Calculated properties

formula & space group & system & functional & remark & result \\
\hline
NaAg2Be4Al3O10 & R-3m, rhombohedral & - & DFT-r2SCAN & - & B0 185 GPa \\
ordered Ga1.5Al1.5O4(001) slab & Cm, monoclinic & - & DFT-r2SCAN & may be polar & surface energy per unit area 1.27 J m⁻² \\
CsPrMgS3(010) slab & Cmcm, orthorhombic & - & r2SCAN+rVV10 & 4f levels left out & ionisation energy 3.63 eV \\
ZnInON & P3m1, trigonal & - & DFT-HSE06 & - & ΔHf -0.68 eV per atom \\
MgZnNi3O8 & R-3m, rhombohedral & - & r2SCAN+U & - & modulus of elasticity in shear 71 GPa; Young's modulus E 177 GPa \\
Cs2Nd2(SeO3)(TeO3)I4 & P2_1/m, monoclinic & temperature: 300 & DFT-r2SCAN & - & phonon thermal conductivity κph in the direction where it is highest, from the Boltzmann equation with r2SCAN at room temperature 0.45 W m⁻¹ K⁻¹; isotopically pure average lattice thermal conductivity at room temperature (r2SCAN, BTE) 0.38 W m⁻¹ K⁻¹; τ_4ph⁻¹/τ_tot⁻¹ for heat-carrying modes (r2SCAN-BTE, T = 300 K) 25.0 %; thermal-conductivity-weighted median phonon mean free path at room temperature from r2SCAN BTE calculations 1.7 nm; aa component of the lattice thermal conductivity tensor at room temperature (BTE with r2SCAN force constants) 0.45 W m⁻¹ K⁻¹; b-axis lattice thermal conductivity at room temperature from the Boltzmann transport equation with r2SCAN 0.45 W m⁻¹ K⁻¹ \\
trigonal dititanium carbide & R-3m, rhombohedral & - & vdW-DF3-opt2 & - & mean atomic volume 12.9 Å³/atom \\
Tb3Au5Zn6 & Immm, orthorhombic & - & DFT-r2SCAN & - & mean atomic volume 18.6 Å³/atom \\
NaCaCu2Sb2 & P4mm, tetragonal & - & r2SCAN+rVV10 & - & B0 52 GPa \\
RaZrS3 & P63/mmc & - & r2SCAN with spin-orbit coupling & - & electronic band gap (r2SCAN meta-GGA, SOC included) 0.29 eV \\
La3RhAu5In3 & P3m1, trigonal & - & r2SCAN, for the best-conducting or the mean polarisation & above a zero of ε1 at 2.74 eV that is too damped to count & lowest plasmon energy (best-conducting or mean polarization) 11.39 eV \\
Hf5PtBi2 & I4/mcm, tetragonal & - & r2SCAN+rVV10 & the magnetic order is undecided & total magnetic moment per atom 0.12 μB per atom \\
NiSc4N3 & P4/nmm, tetragonal & - & DFT-r2SCAN & - & ρ 4.64 g cm⁻³; ΔE vs. competing phases 59 meV atom⁻¹; atomisation energy per atom 6.07 eV per atom; density of states at the Fermi level 0.30 per eV per atom \\
Ti2Nb3W5Si8N22 & P-6m2, hexagonal & - & DFT-r2SCAN & - & chroma in the L*a*b* color space 1; CIELAB L* 61; CIELAB red–green component 1; yellowness (b*) 1; smallest principal value of ħω_p 0.00 eV; reflectivity at 555 nm 29 % \\
Li3Pt4Ge & Im-3m, cubic & spin-orbit: if heavy & the Boltzmann equation for a metal (on r2SCAN's electron-phonon coupling, with PBEsol's spin-orbit correction) & - & electron-phonon resistivity ρe-ph at room temperature 6.56 μΩ·cm; lowest principal value of ρe-ph at room temperature from r2SCAN with any correction for spin-orbit interaction 6.56 μΩ·cm; ρ_max/ρ_min over directions (r2SCAN, SOC-corrected where applicable) 1.00; r2SCAN electron mean free path at room temperature, including any spin-orbit correction 34.0 nm; Drude relaxation time at room temperature (r2SCAN, with any spin-orbit correction) 30.3 fs; r2SCAN square-wire resistivity ρ (w = 8 nm, T = 300 K, any SOC correction included) 37.2 μΩ·cm \\
MoCrB2 & Amm2 & - & DFT-r2SCAN & - & mean atomic volume 9.5 Å³/atom \\